DFT results

Compound	Symmetry	Functional	Result
Rb2ZrSe3	Cmcm	r2SCAN+rVV10	magnitude of the Zr quadrupole coupling constant 13.9 MHz; highest nuclear quadrupole resonance frequency of zirconium 3.74 MHz
NbZr₂Se₄	C2/m	r2SCAN	magnitude of the Nb quadrupole coupling constant 26.5 MHz; highest nuclear quadrupole resonance frequency of niobium 4.21 MHz
HfCa₂S₄	Pbam	r2SCAN	magnitude of the Hf quadrupole coupling constant 1308 MHz; highest nuclear quadrupole resonance frequency of hafnium 276 MHz
Al₃KRb₂F₁₂	R3̄m	r2SCAN	magnitude of the K quadrupole coupling constant 2.85 MHz; highest nuclear quadrupole resonance frequency of potassium 1.42 MHz; main component Vzz of the EFG tensor at Al -3.20 ×10²¹ V/m²; electric field gradient asymmetry η at the aluminum nucleus 0.04; magnitude of the Al quadrupole coupling constant 11.3 MHz; highest nuclear quadrupole resonance frequency of aluminum 3.40 MHz
Cs₂GeOS₂	C2/m	r2SCAN+rVV10	magnitude of the O quadrupole coupling constant 5.80 MHz; highest nuclear quadrupole resonance frequency of oxygen 1.57 MHz
Co₅Ca₂B₄	Fmmm	r2SCAN	magnitude of the B quadrupole coupling constant 0.653 MHz; highest nuclear quadrupole resonance frequency of boron 0.333 MHz
ThH2Cl2	R-3m	r2SCAN+rVV10	magnitude of the H quadrupole coupling constant 0.039 MHz; highest nuclear quadrupole resonance frequency of hydrogen 0.029 MHz; main component Vzz of the EFG tensor at Cl -0.132 ×10²¹ V/m²; electric field gradient asymmetry η at the chlorine nucleus 0.00; magnitude of the Cl quadrupole coupling constant 0.260 MHz; highest nuclear quadrupole resonance frequency of chlorine 0.130 MHz
BiRuLa₃	P6₃/mmc	r2SCAN+rVV10	magnitude of the Ru quadrupole coupling constant 147 MHz; highest nuclear quadrupole resonance frequency of ruthenium 44.1 MHz; main component Vzz of the EFG tensor at Bi -8.01 ×10²¹ V/m²; electric field gradient asymmetry η at the bismuth nucleus 0.00; magnitude of the Bi quadrupole coupling constant 81.8 MHz; highest nuclear quadrupole resonance frequency of bismuth 13.6 MHz